DFT results

* surface reaction CH2C(C)C(C)CHO(ads) + O(ads) → CH2C(C)C(C)CO(ads) + OH(ads) on Ru(0001): harmonic transition-state theory on RPBE//rev-vdW-DF2 log10 of the forward reaction rate per site in s⁻¹ at unit coverages and 200 °C -4.0, log10 of the forward reaction rate per site in s⁻¹ at unit coverages and 300 °C -1.0, log10 of the forward reaction rate per site in s⁻¹ at unit coverages and 400 °C 1.2, log10 of the reverse rate coefficient in s⁻¹ per surface site at 300 °C, for unit coverages of the reacting species 2.9
* otherwise hydrogen-covered 4H-SiC(0001), reaction C2H5* → H* + C2H4(g) (β-hydride elimination; the group's β H atom goes to the Si atom that bore the alkyl) at two neighbouring top atoms (Si-C2H5 and Si-H), in-plane supercell area 0.98 nm²: transition-state theory on RPBE//r²SCAN+rVV10 (remark: not checked against measurements) common logarithm of the reaction rate constant over the barrier (s⁻¹) at T = 1100 °C 0.2, common logarithm of the reaction rate constant over the barrier (s⁻¹) at T = 1350 °C 2.2, common logarithm of the reaction rate constant over the barrier (s⁻¹) at T = 1600 °C 3.7
* gaseous IrBr(CO)3⁺, doublet, cation of: bromotricarbonyliridium: ωB97X-D3(BJ) Ir Hirshfeld charge 0.27 e, Br Hirshfeld charge 0.04 e, lowest Hirshfeld charge on any carbonyl ligand 0.21 e, Hirshfeld charge of the most positive CO ligand 0.24 e, Hirshfeld ρ_s(Ir) 0.69, Hirshfeld ρ_s(Br) 0.27
* amorphous InGaZnO_x (In/Ga/Zn molar ratio 2/2/1), O atom (of a hydroxyl; neighbours Zn at 1.99 Å (which has 4 O), In at 2.16 Å (6 O), In at 2.51 Å (6 O); H at 0.971 Å; 0.97 Å from the defect) at interstitial H (charge +1; as a hydroxyl; nearest metals Zn at 2.3 Å, In at 2.5 Å, Zn at 2.6 Å, In at 2.6 Å and In at 2.8 Å): LAK with a full core hole on r²SCAN geometries (remark: such values missed their lab check; a learned potential made the glass) O K-edge absorption onset shift relative to the same atom without the defect 2.14 eV, E_centroid(with defect) − E_centroid(without defect) for the same atom's O K-edge absorption 0.96 eV
* the reaction CNH2* → NH2* + C* on Si-terminated Mo3Si(110): RPBE//rev-vdW-DF2 (remark: not checked against measurements) Δ_rE for separately adsorbed species 0.11 eV
* the gas-phase reaction La(OiPr)3 → La(OH)(OiPr)2 + propene: PBE0-D3(BJ) (remark: not checked against measurements) ΔH(298 K) of reaction 75.8 kJ/mol, reaction entropy ΔS_r (298 K, 1 bar) 183 J/(mol K)
* amorphous SiO2 with 1.4 free OH per nm², etch step (*O)2SiF2 + HCl(g) → (*O)SiClF2 + *OH (HCl breaking the Si-O back bond; once the site has reacted with 1 HF), at the Si that starts bonded to F at 1.58, F at 1.58, O at 1.59 and O at 1.60 Å, whose 1.60 Å bond breaks, 1.45 nm² cell: transition-state theory on rev-vdW-DF2//r²SCAN+rVV10 (remark: r2SCAN+rVV10 missed its lab check on barriers; one patch of a glass that a learned potential made; one site of one small amorphous model; the surface is metastable, as it has a lower form) log₁₀[r(1 Torr, 25 °C)/s⁻¹] for reaction from the gas phase (r per free site) -11.6, log₁₀[r(1 Torr, 250 °C)/s⁻¹] for reaction from the gas phase (r per free site) -5.7, log₁₀[r(1 Torr, 600 °C)/s⁻¹] for reaction from the gas phase (r per free site) -2.4, log₁₀ of the surface reaction rate constant k (s⁻¹) from the adsorbed state at 25 °C -6.8, log₁₀ of the surface reaction rate constant k (s⁻¹) from the adsorbed state at 250 °C 1.0, log₁₀ of the surface reaction rate constant k (s⁻¹) from the adsorbed state at 600 °C 5.1
* otherwise clean Si(001)-2×1, with its top three layers of Ge, reaction Cl* + H* → HCl(g) (recombinative desorption) at neighbouring atoms of two dimers in one row (Ge-Cl and Ge-H), 2.36 nm² cell: r²SCAN+rVV10 (remark: this method missed its lab check on barriers; a state with two lone dangling bonds may have a lower, spin-polarized form) activation energy barrier (E_a) 1.27 eV, overall energy barrier including desorption (largest rise from any state to a later one) 1.71 eV
* tetragonal polymorph of ZrO2 (P42/nmc) with titanium replacing 6.25% of the host cations, coherent with the (111) plane of the polar phase at +1% biaxial strain, in its own most stable orientation, one SQS supercell (Zr30Ti2O64): r²SCAN+rVV10 volume per cation site 33.69 Å3, average biaxial film stress σ_f (compressive negative) 0.5 GPa
* the reaction MoCl4(g) + 2 HCOOH(g) → Mo(s) + 2 CO2(g) + 4 HCl(g): r²SCAN+rVV10//rev-vdW-DF2 (remark: this method missed its lab check, putting depositions too far uphill) reaction energy from total electronic energies 0.97 eV, Gibbs free energy change at 200 °C for gaseous reactants and products each at 1 bar -1.02 eV, Gibbs free energy change at 300 °C for gaseous reactants and products each at 1 bar -1.37 eV, Gibbs free energy change at 400 °C for gaseous reactants and products each at 1 bar -1.71 eV
* monoclinic HfO2, hafnium vacancy defect, total magnetic moment 0 μB for q = 0 and 1 μB for q = -1: HISS (remark: a lower electronic state was found; such values missed their lab check) lattice relaxation energy in charge state 0, starting from the relaxed structure of charge state -1 2.91 eV, lattice relaxation energy in charge state -1, starting from the relaxed structure of charge state 0 4.34 eV
* ionizing collision of an electron with a free CoBr molecule yielding Co + Br⁺ + 2e: r²SCAN-D4//ωB97X-D3(BJ) (remark: not checked against measurements; the double hybrid and the other functionals disagree; includes a large, rough spin-orbit shift) E_th (thermochemical, 0 K) 15.28 eV
* Al-substituted rutile TiO2 with interstitial lithium (8-f.u. supercell, 1 Al_Ti, 1 Li_i), energetically most favorable arrangement found, stress-free (P1), referred to the ideal rutile cell with a ≤ b: LDA (remark: the same calculation in PBEsol on the r2SCAN+rVV10 structure missed its lab check) electronic dielectric constant along a 6.41, ε_∞ (E ∥ b) 6.55, ε^∞_cc 7.61
* trivalent Ge center back-bonded to two Ge atoms and one O atom near the Ge(001)/SiO2 interface, z = 0.6 Å into Ge, with z = 0 at interface 1: r²SCAN (remark: one site in one model; one charge is only metastable; the same calculation in HSE06 failed its lab check on Si and SiC) E_t − E_v (+1/0), Ge -0.15 eV, E_t − E_v (+1/-1), Ge -0.17 eV, E_t − E_v (0/-1), Ge -0.19 eV
* amorphous In-Ga-Zn oxide (In:Ga:Zn = 3:1:1), 98 O atoms, defect-free, quenched sample 3: r²SCAN (remark: not checked against measurements; a learned potential made the glass) O 1s XPS binding energy shift from the all-O average (initial-state approximation, mean of the 14 sites bonded to 2 In and 1 Ga) -0.04 eV, average initial-state O 1s binding energy shift of the 9 atoms coordinated by 2 In, 1 Ga and 1 Zn relative to the overall O average 0.33 eV, O 1s XPS binding energy shift from the all-O average (initial-state approximation, mean of the 6 sites bonded to 2 In and 2 Zn) -0.13 eV, initial-state contribution to the oxygen 1s binding-energy shift, averaged over the 11 atoms bonded to 3 In and referenced to the average of all oxygen atoms -0.25 eV, O 1s XPS binding energy shift from the all-O average (initial-state approximation, mean of the 6 sites bonded to 3 In and 1 Ga) 0.15 eV, O 1s XPS binding energy shift from the all-O average (initial-state approximation, mean of the 13 sites bonded to 3 In and 1 Zn) 0.04 eV
* zinc-blende AlP, interstitial hydrogen atom, charge state +1: PBEsol (partly with r²SCAN force constants) + T-matrix (remark: not checked against measurements; the defect's scattering is probably a little low; a weak resonance can come from the cell's size; rough, as an atom is too loosely held to be harmonic; rough, as it relaxed to another structure than r2SCAN's; that move may be an artifact of one k-point) phonon-scattering resonance frequency f_res 1.9 THz